We ran r2SCAN meta-GGA on MoCrAs2 (Imm2) and found that its intraband plasma frequency is 2.13 eV, its root-mean-square Fermi velocity is 2.89 ×10⁵ m/s, its bulk resistivity × electron mean free path is 35.8 ×10⁻¹⁶ Ω m², its lowest Drude plasma frequency is 0.49 eV, its highest plasma frequency ωp in any direction is 3.29 eV and its resistivity × MFP along the best axis is 16.9 ×10⁻¹⁶ Ω m². When Ca3Ni6As5 (Pmmn) is calculated with r2SCAN meta-GGA, the intraband plasma frequency is 2.89 eV, the root-mean-square Fermi velocity is 2.80 ×10⁵ m/s, the bulk resistivity × electron mean free path is 18.1 ×10⁻¹⁶ Ω m², the lowest Drude plasma frequency is 2.09 eV, the highest plasma frequency ωp in any direction is 3.87 eV and the resistivity × MFP along the best axis is 10.7 ×10⁻¹⁶ Ω m². We ran r²SCAN+rVV10 on Ba4SbAs2 (I-42d) and found that its intraband plasma frequency is 1.46 eV, its root-mean-square Fermi velocity is 1.55 ×10⁵ m/s, its bulk resistivity × electron mean free path is 42.4 ×10⁻¹⁶ Ω m², its lowest Drude plasma frequency is 1.41 eV, its highest plasma frequency ωp in any direction is 1.49 eV and its resistivity × MFP along the best axis is 40.7 ×10⁻¹⁶ Ω m². When BaSr2Au9 (R-3m) is calculated with r2SCAN meta-GGA, the intraband plasma frequency is 3.78 eV, the root-mean-square Fermi velocity is 5.23 ×10⁵ m/s, the bulk resistivity × electron mean free path is 20.6 ×10⁻¹⁶ Ω m², the lowest Drude plasma frequency is 3.65 eV, the highest plasma frequency ωp in any direction is 4.01 eV and the resistivity × MFP along the best axis is 19.8 ×10⁻¹⁶ Ω m². We ran r2SCAN meta-GGA on TiNbAl (P63/mmc) and found that its intraband plasma frequency is 3.22 eV, its root-mean-square Fermi velocity is 4.20 ×10⁵ m/s, its bulk resistivity × electron mean free path is 20.7 ×10⁻¹⁶ Ω m², its lowest Drude plasma frequency is 2.90 eV, its highest plasma frequency ωp in any direction is 3.77 eV and its resistivity × MFP along the best axis is 14.3 ×10⁻¹⁶ Ω m². We ran r2SCAN meta-GGA on V3Mo2Fe (P4/mmm) and found that its intraband plasma frequency is 4.40 eV, its root-mean-square Fermi velocity is 4.53 ×10⁵ m/s, its bulk resistivity × electron mean free path is 12.7 ×10⁻¹⁶ Ω m², its lowest Drude plasma frequency is 2.78 eV, its highest plasma frequency ωp in any direction is 5.01 eV and its resistivity × MFP along the best axis is 9.76 ×10⁻¹⁶ Ω m². When Ba4Ag2O (P21/m) is calculated with r2SCAN meta-GGA, the intraband plasma frequency is 1.49 eV, the root-mean-square Fermi velocity is 2.65 ×10⁵ m/s, the bulk resistivity × electron mean free path is 63.7 ×10⁻¹⁶ Ω m², the lowest Drude plasma frequency is 1.39 eV, the highest plasma frequency ωp in any direction is 1.61 eV and the resistivity × MFP along the best axis is 53.6 ×10⁻¹⁶ Ω m². We ran r2SCAN meta-GGA on Y3Cu2Au (P-3m1) and found that its intraband plasma frequency is 4.31 eV, its root-mean-square Fermi velocity is 5.42 ×10⁵ m/s, its bulk resistivity × electron mean free path is 14.8 ×10⁻¹⁶ Ω m², its lowest Drude plasma frequency is 4.19 eV, its highest plasma frequency ωp in any direction is 4.37 eV and its resistivity × MFP along the best axis is 14.5 ×10⁻¹⁶ Ω m². We ran r2SCAN meta-GGA on Pd3Ag2S (P4132) and found that its intraband plasma frequency is 1.74 eV, its root-mean-square Fermi velocity is 2.21 ×10⁵ m/s and its bulk resistivity × electron mean free path is 40.7 ×10⁻¹⁶ Ω m². When Sr2AuIn8 (P4/mmm) is calculated with r2SCAN meta-GGA, the intraband plasma frequency is 5.19 eV, the root-mean-square Fermi velocity is 7.71 ×10⁵ m/s, the bulk resistivity × electron mean free path is 15.3 ×10⁻¹⁶ Ω m², the lowest Drude plasma frequency is 4.23 eV, the highest plasma frequency ωp in any direction is 5.61 eV and the resistivity × MFP along the best axis is 13.7 ×10⁻¹⁶ Ω m². When FeCoP4 (P2/m) is calculated with r2SCAN meta-GGA, the intraband plasma frequency is 2.20 eV, the root-mean-square Fermi velocity is 4.37 ×10⁵ m/s, the bulk resistivity × electron mean free path is 47.2 ×10⁻¹⁶ Ω m², the lowest Drude plasma frequency is 0.41 eV, the highest plasma frequency ωp in any direction is 3.42 eV and the resistivity × MFP along the best axis is 19.6 ×10⁻¹⁶ Ω m². When V2Ni3B2 (Cmmm) is calculated with r2SCAN meta-GGA, the intraband plasma frequency is 3.62 eV, the root-mean-square Fermi velocity is 2.47 ×10⁵ m/s, the bulk resistivity × electron mean free path is 10.1 ×10⁻¹⁶ Ω m², the lowest Drude plasma frequency is 2.35 eV, the highest plasma frequency ωp in any direction is 4.14 eV and the resistivity × MFP along the best axis is 7.71 ×10⁻¹⁶ Ω m². When Sc5CoIr4 (P4/mmm) is calculated with r2SCAN meta-GGA, the intraband plasma frequency is 4.00 eV, the root-mean-square Fermi velocity is 6.90 ×10⁵ m/s, the bulk resistivity × electron mean free path is 22.7 ×10⁻¹⁶ Ω m², the lowest Drude plasma frequency is 3.53 eV, the highest plasma frequency ωp in any direction is 4.80 eV and the resistivity × MFP along the best axis is 16.3 ×10⁻¹⁶ Ω m². We ran r2SCAN meta-GGA on Sc2NbSi2 (P4/mbm) and found that its intraband plasma frequency is 2.19 eV, its root-mean-square Fermi velocity is 3.03 ×10⁵ m/s, its bulk resistivity × electron mean free path is 33.2 ×10⁻¹⁶ Ω m², its lowest Drude plasma frequency is 1.39 eV, its highest plasma frequency ωp in any direction is 2.49 eV and its resistivity × MFP along the best axis is 26.3 ×10⁻¹⁶ Ω m². When Hf3VZn8 (R3m) is calculated with r2SCAN meta-GGA, the intraband plasma frequency is 2.56 eV, the root-mean-square Fermi velocity is 3.54 ×10⁵ m/s, the bulk resistivity × electron mean free path is 29.0 ×10⁻¹⁶ Ω m², the lowest Drude plasma frequency is 2.23 eV, the highest plasma frequency ωp in any direction is 2.71 eV and the resistivity × MFP along the best axis is 25.5 ×10⁻¹⁶ Ω m². We ran r2SCAN meta-GGA on Ti2FeIr2AgAl2 (P-4m2) and found that its intraband plasma frequency is 3.46 eV, its root-mean-square Fermi velocity is 3.91 ×10⁵ m/s, its bulk resistivity × electron mean free path is 16.8 ×10⁻¹⁶ Ω m², its lowest Drude plasma frequency is 3.41 eV, its highest plasma frequency ωp in any direction is 3.57 eV and its resistivity × MFP along the best axis is 15.8 ×10⁻¹⁶ Ω m². We ran r2SCAN meta-GGA on La3YSn2 (Ibam) and found that its intraband plasma frequency is 2.12 eV, its root-mean-square Fermi velocity is 2.93 ×10⁵ m/s, its bulk resistivity × electron mean free path is 34.3 ×10⁻¹⁶ Ω m², its lowest Drude plasma frequency is 1.77 eV, its highest plasma frequency ωp in any direction is 2.45 eV and its resistivity × MFP along the best axis is 26.5 ×10⁻¹⁶ Ω m². When Y2Rh5CuSi2 (P4/mbm) is calculated with r2SCAN meta-GGA, the intraband plasma frequency is 3.03 eV, the root-mean-square Fermi velocity is 3.79 ×10⁵ m/s, the bulk resistivity × electron mean free path is 22.4 ×10⁻¹⁶ Ω m², the lowest Drude plasma frequency is 2.50 eV, the highest plasma frequency ωp in any direction is 3.88 eV and the resistivity × MFP along the best axis is 14.3 ×10⁻¹⁶ Ω m². We ran r2SCAN meta-GGA on Nb14MoIn (P4/mmm) and found that its intraband plasma frequency is 4.84 eV, its root-mean-square Fermi velocity is 3.62 ×10⁵ m/s, its bulk resistivity × electron mean free path is 8.57 ×10⁻¹⁶ Ω m², its lowest Drude plasma frequency is 4.81 eV, its highest plasma frequency ωp in any direction is 4.90 eV and its resistivity × MFP along the best axis is 8.06 ×10⁻¹⁶ Ω m². We ran r2SCAN meta-GGA on CrCo3As4 (Pm) and found that its intraband plasma frequency is 2.60 eV, its root-mean-square Fermi velocity is 3.18 ×10⁵ m/s, its bulk resistivity × electron mean free path is 24.2 ×10⁻¹⁶ Ω m², its lowest Drude plasma frequency is 1.23 eV, its highest plasma frequency ωp in any direction is 4.01 eV and its resistivity × MFP along the best axis is 10.3 ×10⁻¹⁶ Ω m². When VCrGaN (P-3m1) is calculated with r2SCAN meta-GGA, the intraband plasma frequency is 1.89 eV, the root-mean-square Fermi velocity is 1.64 ×10⁵ m/s, the bulk resistivity × electron mean free path is 24.8 ×10⁻¹⁶ Ω m², the lowest Drude plasma frequency is 1.22 eV, the highest plasma frequency ωp in any direction is 2.15 eV and the resistivity × MFP along the best axis is 19.6 ×10⁻¹⁶ Ω m². When CoPt2Cu (R-3m) is calculated with r2SCAN meta-GGA, the intraband plasma frequency is 6.93 eV, the root-mean-square Fermi velocity is 5.76 ×10⁵ m/s, the bulk resistivity × electron mean free path is 6.88 ×10⁻¹⁶ Ω m², the lowest Drude plasma frequency is 5.14 eV, the highest plasma frequency ωp in any direction is 7.67 eV and the resistivity × MFP along the best axis is 5.56 ×10⁻¹⁶ Ω m². When Ba4Sr4Ca5 (I4/m) is calculated with r2SCAN meta-GGA, the intraband plasma frequency is 1.16 eV, the root-mean-square Fermi velocity is 1.96 ×10⁵ m/s, the bulk resistivity × electron mean free path is 82.6 ×10⁻¹⁶ Ω m², the lowest Drude plasma frequency is 1.08 eV, the highest plasma frequency ωp in any direction is 1.31 eV and the resistivity × MFP along the best axis is 62.2 ×10⁻¹⁶ Ω m². We ran r2SCAN meta-GGA on La6RhIr2 (C2/c) and found that its intraband plasma frequency is 2.04 eV, its root-mean-square Fermi velocity is 2.65 ×10⁵ m/s, its bulk resistivity × electron mean free path is 33.9 ×10⁻¹⁶ Ω m², its lowest Drude plasma frequency is 1.91 eV, its highest plasma frequency ωp in any direction is 2.17 eV and its resistivity × MFP along the best axis is 30.6 ×10⁻¹⁶ Ω m². When Mg3Au4Ga2 (C2/m) is calculated with r2SCAN meta-GGA, the intraband plasma frequency is 6.77 eV, the root-mean-square Fermi velocity is 11.1 ×10⁵ m/s, the bulk resistivity × electron mean free path is 12.3 ×10⁻¹⁶ Ω m², the lowest Drude plasma frequency is 6.09 eV, the highest plasma frequency ωp in any direction is 7.15 eV and the resistivity × MFP along the best axis is 10.7 ×10⁻¹⁶ Ω m². When Hf3Mn2Pt (P4/mmm) is calculated with r2SCAN meta-GGA, the intraband plasma frequency is 3.50 eV, the root-mean-square Fermi velocity is 4.66 ×10⁵ m/s, the bulk resistivity × electron mean free path is 22.9 ×10⁻¹⁶ Ω m², the lowest Drude plasma frequency is 3.29 eV, the highest plasma frequency ωp in any direction is 3.59 eV and the resistivity × MFP along the best axis is 22.4 ×10⁻¹⁶ Ω m². We ran r2SCAN meta-GGA on La2Pt4AsP3 (P-4m2) and found that its intraband plasma frequency is 3.89 eV, its root-mean-square Fermi velocity is 6.60 ×10⁵ m/s, its bulk resistivity × electron mean free path is 22.2 ×10⁻¹⁶ Ω m², its lowest Drude plasma frequency is 2.44 eV, its highest plasma frequency ωp in any direction is 4.44 eV and its resistivity × MFP along the best axis is 17.0 ×10⁻¹⁶ Ω m². When Pt5Cu3 (Cmmm) is calculated with r2SCAN meta-GGA, the intraband plasma frequency is 5.32 eV, the root-mean-square Fermi velocity is 4.54 ×10⁵ m/s, the bulk resistivity × electron mean free path is 9.09 ×10⁻¹⁶ Ω m², the lowest Drude plasma frequency is 5.07 eV, the highest plasma frequency ωp in any direction is 5.44 eV and the resistivity × MFP along the best axis is 8.58 ×10⁻¹⁶ Ω m². We ran r2SCAN meta-GGA on Ti4V2In3C3 (C2/c) and found that its intraband plasma frequency is 2.20 eV, its root-mean-square Fermi velocity is 2.42 ×10⁵ m/s, its bulk resistivity × electron mean free path is 27.0 ×10⁻¹⁶ Ω m², its lowest Drude plasma frequency is 1.64 eV, its highest plasma frequency ωp in any direction is 2.47 eV and its resistivity × MFP along the best axis is 22.0 ×10⁻¹⁶ Ω m². When FeCo2Al3 (P4/mmm) is calculated with r2SCAN meta-GGA, the intraband plasma frequency is 3.28 eV, the root-mean-square Fermi velocity is 4.74 ×10⁵ m/s, the bulk resistivity × electron mean free path is 22.6 ×10⁻¹⁶ Ω m², the lowest Drude plasma frequency is 3.13 eV, the highest plasma frequency ωp in any direction is 3.55 eV and the resistivity × MFP along the best axis is 22.0 ×10⁻¹⁶ Ω m². We ran r2SCAN meta-GGA on Co2NiSi2 (Pmma) and found that its intraband plasma frequency is 4.28 eV, its root-mean-square Fermi velocity is 4.38 ×10⁵ m/s, its bulk resistivity × electron mean free path is 12.6 ×10⁻¹⁶ Ω m², its lowest Drude plasma frequency is 2.36 eV, its highest plasma frequency ωp in any direction is 6.57 eV and its resistivity × MFP along the best axis is 5.88 ×10⁻¹⁶ Ω m². When La5Rh3In2 (I213) is calculated with r2SCAN meta-GGA, the intraband plasma frequency is 1.73 eV, the root-mean-square Fermi velocity is 1.67 ×10⁵ m/s and the bulk resistivity × electron mean free path is 30.6 ×10⁻¹⁶ Ω m².